[r²SCAN] CaPdTe [P-6m2]: (ρλ)_ab = 75.69 10⁻¹⁶ Ω m², product of resistivity and electron mean free path along the c direction = 59.33 10⁻¹⁶ Ω m²
[GAM] HfTi2Zn [P4/mmm]: (ρλ)_ab = 9.009 10⁻¹⁶ Ω m², product of resistivity and electron mean free path along the c direction = 23.64 10⁻¹⁶ Ω m²
[r²SCAN] CuZrSe2 [P-3m1]: (ρλ)_ab = 11.44 10⁻¹⁶ Ω m², product of resistivity and electron mean free path along the c direction = 94.57 10⁻¹⁶ Ω m²
[TM] Ti2AlC [R-3m]: (ρλ)_ab = 12.97 10⁻¹⁶ Ω m², product of resistivity and electron mean free path along the c direction = 63.58 10⁻¹⁶ Ω m², ΔE relative to P63/mmc = 46.46 meV/atom
[AM05] BaZn2Sb [P4mm]: (ρλ)_ab = 22.82 10⁻¹⁶ Ω m², product of resistivity and electron mean free path along the c direction = 24.70 10⁻¹⁶ Ω m²
[PBEsol] Ta2Zr2CN [P3m1]: (ρλ)_ab = 15.56 10⁻¹⁶ Ω m², product of resistivity and electron mean free path along the c direction = 21.39 10⁻¹⁶ Ω m², VRH Poisson's ratio = 0.354, polycrystalline longitudinal sound velocity = 5.187 km s⁻¹, vt (polycrystal) = 2.463 km s⁻¹, θD^el = 336.9 K
[PBEsol] Ni3Si [I4/mmm]: (ρλ)_ab = 12.37 10⁻¹⁶ Ω m², product of resistivity and electron mean free path along the c direction = 5.231 10⁻¹⁶ Ω m²
[r²SCAN] HfMo3 [P4/mmm]: (ρλ)_ab = 6.808 10⁻¹⁶ Ω m², product of resistivity and electron mean free path along the c direction = 7.054 10⁻¹⁶ Ω m²
[r²SCAN] CuRh2Pt [I-4m2]: (ρλ)_ab = 8.817 10⁻¹⁶ Ω m², product of resistivity and electron mean free path along the c direction = 15.70 10⁻¹⁶ Ω m²
[PBEsol] V2Sn [I4/mmm]: (ρλ)_ab = 13.01 10⁻¹⁶ Ω m², product of resistivity and electron mean free path along the c direction = 12.12 10⁻¹⁶ Ω m²
[PBEsol] MgScHf2N [P4/mmm]: (ρλ)_ab = 15.58 10⁻¹⁶ Ω m², product of resistivity and electron mean free path along the c direction = 13.82 10⁻¹⁶ Ω m², VRH Poisson's ratio = 0.227, polycrystalline longitudinal sound velocity = 5.382 km s⁻¹, vt (polycrystal) = 3.199 km s⁻¹, θD^el = 406.8 K
[r²SCAN] Mo2RuAl [P4mm]: (ρλ)_ab = 10.30 10⁻¹⁶ Ω m², product of resistivity and electron mean free path along the c direction = 13.70 10⁻¹⁶ Ω m²
[PBEsol] MoAl2 [P4/mmm]: (ρλ)_ab = 14.90 10⁻¹⁶ Ω m², product of resistivity and electron mean free path along the c direction = 16.65 10⁻¹⁶ Ω m²
[PBEsol] SrLuZn2Si2 [P-3m1]: (ρλ)_ab = 14.69 10⁻¹⁶ Ω m², product of resistivity and electron mean free path along the c direction = 53.46 10⁻¹⁶ Ω m², VRH Poisson's ratio = 0.235, polycrystalline longitudinal sound velocity = 4.675 km s⁻¹, vt (polycrystal) = 2.752 km s⁻¹, θD^el = 332.3 K
[PBEsol] CaPtAl2 [R3m], with the lattice vectors of BaPtAl2: (ρλ)_ab = 14.21 10⁻¹⁶ Ω m², product of resistivity and electron mean free path along the c direction = 14.37 10⁻¹⁶ Ω m²
[r²SCAN] Zr3CuZn2 [P4/mmm]: (ρλ)_ab = 13.63 10⁻¹⁶ Ω m², product of resistivity and electron mean free path along the c direction = 16.43 10⁻¹⁶ Ω m², VRH Poisson's ratio = 0.377, polycrystalline longitudinal sound velocity = 4.681 km s⁻¹, vt (polycrystal) = 2.077 km s⁻¹, θD^el = 266.4 K